r2SCAN with a full core hole predicts that the O atom (of those within 4 Å) whose 1s level changes most at an O vacancy (charge +2) in a-GaZnO (Ga:Zn = 1:1) (remark: such values missed their lab check; a learned potential made the glass; most sites include a lasting rearrangement of the glass) has a photon energy at which the O K-edge absorption cross-section rises to 0.25 Mb (mean of the 5 sites where the absorber is bonded to 3 Ga, 1 eV broadening, calibrated on the experimental ZnO peak) of 532.62 eV, an O K-edge XANES onset at 0.25 Mb (mean of the 5 sites with 3 Ga and 1 Zn nearest neighbours, broadened by 1 eV, energy scale aligned to the measured ZnO peak) of 533.23 eV, an O K-edge XANES onset at 0.25 Mb (mean of the 7 sites with 1 Ga and 2 Zn nearest neighbours, broadened by 1 eV, energy scale aligned to the measured ZnO peak) of 531.92 eV, a centroid of the O K-edge X-ray absorption spectrum between 528 and 548 eV, broadened by 1 eV, aligned to the experimental peak of ZnO and averaged over 36 sites of 538.65 eV, an O K-edge XANES centroid energy (min. of 36 sites, range 528–548 eV, broadening 1 eV, calibrated to the expt. ZnO peak) of 538.28 eV and a center of gravity of the O K-edge absorption spectrum between 528 and 548 eV (broadened by 1 eV, calibrated against the measured peak of ZnO, highest of 36 sites) of 539.01 eV.
r2SCAN on PBEsol geometries predicts that amorphous Ru24W36C40 (melt-quenched) (remark: some light atoms bonded to each other; not fully relaxed; a learned potential made the glass) has an approx. PDOS_Ru(E_F)/ΣPDOS(E_F) of 46 %, an approx. PDOS_W(E_F)/ΣPDOS(E_F) of 47 % and an approx. PDOS_C(E_F)/ΣPDOS(E_F) of 7 %.